With scalar-relativistic r2SCAN, we obtain for an isolated pair of neutral K and Os atoms (lowest electronic state found, relative to the separate atoms) (remark: not checked against measurements) an interatomic potential energy U(r) at r = 0.3 Å of 8283.4 eV, an interatomic potential energy U(r) at r = 0.35 Å of 5544.4 eV, an interatomic potential energy U(r) at r = 0.4 Å of 3820.5 eV, an interatomic potential energy U(r) at r = 0.45 Å of 2685.1 eV, an interatomic potential energy U(r) at r = 0.5 Å of 1932.8 eV and an interatomic potential energy U(r) at r = 0.6 Å of 1071.8 eV.
With scalar-relativistic MP2, we obtain for an isolated pair of neutral Ne and Ca atoms (lowest electronic state found, relative to the separate atoms) (remark: not checked against measurements) an interatomic potential energy U(r) at r = 0.4 Å of 945.6 eV, an interatomic potential energy U(r) at r = 0.45 Å of 706.9 eV, an interatomic potential energy U(r) at r = 0.5 Å of 521.5 eV, an interatomic potential energy U(r) at r = 0.6 Å of 289.4 eV, an interatomic potential energy U(r) at r = 0.7 Å of 170.8 eV and an interatomic potential energy U(r) at r = 0.8 Å of 107.6 eV.
With scalar-relativistic ωB97M-V, we obtain for the germanium–lanthanum neutral-atom pair in isolation (state: lowest found, energy reference: free atoms) (remark: not checked against measurements) an interatomic potential energy U(r) at r = 1.3 Å of 60.77 eV, an interatomic potential energy U(r) at r = 1.4 Å of 40.52 eV, an interatomic potential energy U(r) at r = 1.5 Å of 26.45 eV, an interatomic potential energy U(r) at r = 1.6 Å of 16.82 eV, an interatomic potential energy U(r) at r = 1.8 Å of 5.744 eV and an interatomic potential energy U(r) at r = 2 Å of 0.645 eV.
Calculations on the nitrogen–palladium neutral-atom pair in isolation (state: lowest found, energy reference: free atoms) with scalar-relativistic CCSD(T) (remark: not checked against measurements) yield an interatomic potential energy U(r) at r = 0.15 Å of 10556.3 eV, an interatomic potential energy U(r) at r = 0.2 Å of 6191.8 eV, an interatomic potential energy U(r) at r = 0.25 Å of 3872.9 eV, an interatomic potential energy U(r) at r = 0.3 Å of 2526.3 eV, an interatomic potential energy U(r) at r = 0.35 Å of 1719.0 eV and an interatomic potential energy U(r) at r = 0.4 Å of 1217.1 eV.
Calculations on an isolated pair of neutral Xe and W atoms (lowest electronic state found, relative to the separate atoms) with scalar-relativistic MP2 (remark: not checked against measurements; lacks spin-orbit coupling, which matters here) yield an interatomic potential energy U(r) at r = 1.2 Å of 139.8 eV, an interatomic potential energy U(r) at r = 1.3 Å of 94.67 eV, an interatomic potential energy U(r) at r = 1.4 Å of 64.07 eV, an interatomic potential energy U(r) at r = 1.5 Å of 43.61 eV, an interatomic potential energy U(r) at r = 1.6 Å of 29.32 eV and an interatomic potential energy U(r) at r = 1.8 Å of 13.15 eV.
Calculations on the potassium–cobalt neutral-atom pair in isolation (state: lowest found, energy reference: free atoms) with scalar-relativistic PBE0 (remark: not checked against measurements) yield an interatomic potential energy U(r) at r = 0.5 Å of 980.8 eV, an interatomic potential energy U(r) at r = 0.6 Å of 529.8 eV, an interatomic potential energy U(r) at r = 0.7 Å of 287.4 eV, an interatomic potential energy U(r) at r = 0.8 Å of 164.6 eV, an interatomic potential energy U(r) at r = 0.9 Å of 99.28 eV and an interatomic potential energy U(r) at r = 1 Å of 62.16 eV.
Calculations on an isolated pair of neutral Mg and Br atoms (lowest electronic state found, relative to the separate atoms) with scalar-relativistic r2SCAN (remark: not checked against measurements) yield an interatomic potential energy U(r) at r = 0.5 Å of 868.0 eV, an interatomic potential energy U(r) at r = 0.7 Å of 295.8 eV, an interatomic potential energy U(r) at r = 0.8 Å of 178.8 eV, an interatomic potential energy U(r) at r = 0.9 Å of 113.8 eV, an interatomic potential energy U(r) at r = 1 Å of 75.69 eV and an interatomic potential energy U(r) at r = 1.1 Å of 51.85 eV.
With scalar-relativistic ωB97M-V, we obtain for the cadmium–iridium neutral-atom pair in isolation (state: lowest found, energy reference: free atoms) (remark: not checked against measurements) an interatomic potential energy U(r) at r = 0.9 Å of 450.3 eV and an interatomic potential energy U(r) at r = 1 Å of 282.0 eV.
With scalar-relativistic PBE0, we obtain for the silicon–molybdenum neutral-atom pair in isolation (state: lowest found, energy reference: free atoms) (remark: not checked against measurements) an interatomic potential energy U(r) at r = 0.5 Å of 1128.2 eV, an interatomic potential energy U(r) at r = 0.6 Å of 637.7 eV, an interatomic potential energy U(r) at r = 0.7 Å of 391.7 eV, an interatomic potential energy U(r) at r = 0.8 Å of 251.6 eV, an interatomic potential energy U(r) at r = 0.9 Å of 162.9 eV and an interatomic potential energy U(r) at r = 1 Å of 104.5 eV.
Calculations on an isolated pair of neutral Ti and Nb atoms (lowest electronic state found, relative to the separate atoms) with scalar-relativistic MP2 (remark: not checked against measurements; far from CCSD(T), as second order isn't enough) yield an interatomic potential energy U(r) at r = 1.3 Å of 18.58 eV, an interatomic potential energy U(r) at r = 1.4 Å of 7.801 eV, an interatomic potential energy U(r) at r = 1.5 Å of 1.706 eV and an interatomic potential energy U(r) at r = 1.6 Å of -2.374 eV.
Calculations on the fluorine–tungsten neutral-atom pair in isolation (state: lowest found, energy reference: free atoms) with scalar-relativistic LDA (remark: not checked against measurements) yield an interatomic potential energy U(r) at r = 0.2 Å of 10372.9 eV, an interatomic potential energy U(r) at r = 0.25 Å of 6360.2 eV, an interatomic potential energy U(r) at r = 0.3 Å of 4105.3 eV, an interatomic potential energy U(r) at r = 0.35 Å of 2723.4 eV, an interatomic potential energy U(r) at r = 0.4 Å of 1871.3 eV and an interatomic potential energy U(r) at r = 0.45 Å of 1327.0 eV.
Calculations on the vanadium–arsenic neutral-atom pair in isolation (state: lowest found, energy reference: free atoms) with scalar-relativistic PBE0 (remark: not checked against measurements) yield an interatomic potential energy U(r) at r = 0.6 Å of 696.1 eV, an interatomic potential energy U(r) at r = 0.7 Å of 419.1 eV, an interatomic potential energy U(r) at r = 0.8 Å of 264.1 eV, an interatomic potential energy U(r) at r = 0.9 Å of 167.8 eV, an interatomic potential energy U(r) at r = 1 Å of 106.4 eV and an interatomic potential energy U(r) at r = 1.1 Å of 67.37 eV.
Calculations on the bromine–gold neutral-atom pair in isolation (state: lowest found, energy reference: free atoms) with scalar-relativistic PBE0 (remark: not checked against measurements) yield an interatomic potential energy U(r) at r = 0.35 Å of 9443.9 eV, an interatomic potential energy U(r) at r = 0.4 Å of 6509.0 eV, an interatomic potential energy U(r) at r = 0.45 Å of 4591.7 eV, an interatomic potential energy U(r) at r = 0.5 Å of 3266.1 eV, an interatomic potential energy U(r) at r = 0.6 Å of 1730.3 eV and an interatomic potential energy U(r) at r = 0.7 Å of 993.4 eV.
Calculations on the chromium–bromine neutral-atom pair in isolation (state: lowest found, energy reference: free atoms) with scalar-relativistic CCSD(T) (remark: not checked against measurements; less sure, as one determinant describes the pair poorly) yield an interatomic potential energy U(r) at r = 1.1 Å of 74.02 eV.
With scalar-relativistic CCSD(T), we obtain for an isolated pair of neutral Tc and Bi atoms (lowest electronic state found, relative to the separate atoms) (remark: not checked against measurements; lacks spin-orbit coupling, which matters here) an interatomic potential energy U(r) at r = 1.2 Å of 134.4 eV, an interatomic potential energy U(r) at r = 1.3 Å of 89.50 eV, an interatomic potential energy U(r) at r = 1.4 Å of 59.51 eV, an interatomic potential energy U(r) at r = 1.5 Å of 39.95 eV, an interatomic potential energy U(r) at r = 1.8 Å of 9.835 eV and an interatomic potential energy U(r) at r = 2 Å of 2.491 eV.
Calculations on the tin–tellurium neutral-atom pair in isolation (state: lowest found, energy reference: free atoms) with scalar-relativistic Hartree-Fock (remark: not checked against measurements) yield an interatomic potential energy U(r) at r = 1.4 Å of 56.42 eV, an interatomic potential energy U(r) at r = 1.5 Å of 37.76 eV, an interatomic potential energy U(r) at r = 1.6 Å of 25.03 eV, an interatomic potential energy U(r) at r = 1.8 Å of 10.00 eV, an interatomic potential energy U(r) at r = 2 Å of 2.710 eV and an interatomic potential energy U(r) at r = 2.2 Å of -0.566 eV.
Calculations on an isolated pair of neutral Li and Tl atoms (lowest electronic state found, relative to the separate atoms) with scalar-relativistic MP2 (remark: not checked against measurements; lacks spin-orbit coupling, which matters here) yield an interatomic potential energy U(r) at r = 1.3 Å of 12.91 eV, an interatomic potential energy U(r) at r = 1.4 Å of 8.922 eV, an interatomic potential energy U(r) at r = 1.5 Å of 6.167 eV, an interatomic potential energy U(r) at r = 1.6 Å of 4.242 eV, an interatomic potential energy U(r) at r = 1.8 Å of 1.955 eV and an interatomic potential energy U(r) at r = 2 Å of 0.759 eV.
Calculations on the argon–tungsten neutral-atom pair in isolation (state: lowest found, energy reference: free atoms) with scalar-relativistic PBE0 (remark: not checked against measurements; lacks spin-orbit coupling, which matters here) yield an interatomic potential energy U(r) at r = 1.6 Å of 12.61 eV, an interatomic potential energy U(r) at r = 1.8 Å of 5.754 eV, an interatomic potential energy U(r) at r = 2 Å of 2.849 eV, an interatomic potential energy U(r) at r = 2.2 Å of 1.567 eV, an interatomic potential energy U(r) at r = 2.4 Å of 0.820 eV and an interatomic potential energy U(r) at r = 2.6 Å of 0.447 eV.
With scalar-relativistic MP2, we obtain for the nitrogen–yttrium neutral-atom pair in isolation (state: lowest found, energy reference: free atoms) (remark: not checked against measurements) an interatomic potential energy U(r) at r = 0.15 Å of 9085.3 eV, an interatomic potential energy U(r) at r = 0.2 Å of 5303.5 eV, an interatomic potential energy U(r) at r = 0.25 Å of 3429.4 eV, an interatomic potential energy U(r) at r = 0.3 Å of 2276.2 eV, an interatomic potential energy U(r) at r = 0.35 Å of 1554.6 eV and an interatomic potential energy U(r) at r = 0.4 Å of 1094.3 eV.
With scalar-relativistic PBE0, we obtain for the selenium–lanthanum neutral-atom pair in isolation (state: lowest found, energy reference: free atoms) (remark: not checked against measurements) an interatomic potential energy U(r) at r = 0.7 Å of 913.4 eV, an interatomic potential energy U(r) at r = 0.8 Å of 549.4 eV, an interatomic potential energy U(r) at r = 0.9 Å of 344.7 eV, an interatomic potential energy U(r) at r = 1 Å of 226.2 eV, an interatomic potential energy U(r) at r = 1.1 Å of 152.4 eV and an interatomic potential energy U(r) at r = 1.2 Å of 103.2 eV.
With scalar-relativistic Hartree-Fock, we obtain for the iron–xenon neutral-atom pair in isolation (state: lowest found, energy reference: free atoms) (remark: not checked against measurements) an interatomic potential energy U(r) at r = 0.3 Å of 8693.3 eV, an interatomic potential energy U(r) at r = 0.35 Å of 5878.2 eV, an interatomic potential energy U(r) at r = 0.4 Å of 4127.4 eV, an interatomic potential energy U(r) at r = 0.45 Å of 2962.0 eV, an interatomic potential energy U(r) at r = 0.5 Å of 2121.3 eV and an interatomic potential energy U(r) at r = 0.6 Å of 1145.8 eV.
Calculations on the arsenic–rhenium neutral-atom pair in isolation (state: lowest found, energy reference: free atoms) with scalar-relativistic Hartree-Fock (remark: not checked against measurements) yield an interatomic potential energy U(r) at r = 0.8 Å of 500.2 eV and an interatomic potential energy U(r) at r = 0.9 Å of 308.6 eV.
Calculations on the magnesium–rubidium neutral-atom pair in isolation (state: lowest found, energy reference: free atoms) with scalar-relativistic r2SCAN (remark: not checked against measurements) yield an interatomic potential energy U(r) at r = 0.5 Å of 935.8 eV, an interatomic potential energy U(r) at r = 0.6 Å of 542.0 eV, an interatomic potential energy U(r) at r = 0.7 Å of 321.1 eV, an interatomic potential energy U(r) at r = 0.8 Å of 201.8 eV, an interatomic potential energy U(r) at r = 0.9 Å of 134.9 eV and an interatomic potential energy U(r) at r = 1 Å of 94.45 eV.
Calculations on an isolated pair of neutral Pd and Sn atoms (lowest electronic state found, relative to the separate atoms) with scalar-relativistic r2SCAN (remark: not checked against measurements) yield an interatomic potential energy U(r) at r = 1.4 Å of 43.42 eV, an interatomic potential energy U(r) at r = 1.5 Å of 26.68 eV, an interatomic potential energy U(r) at r = 1.6 Å of 15.74 eV, an interatomic potential energy U(r) at r = 1.8 Å of 3.918 eV, an interatomic potential energy U(r) at r = 2 Å of -0.837 eV and an interatomic potential energy U(r) at r = 2.2 Å of -2.490 eV.